Simulation summary

orthorhombic samarium europium nickel carbide Sm4EuNi3C in No. 63 by DFT-r2SCAN (remark: 4f moments left out) -> magnetic moment per atom 0.00 μB/atom
orthorhombic CaB2TeO6 in No. 33 by DFT-r2SCAN -> magnetic moment per atom 0.00 μB/atom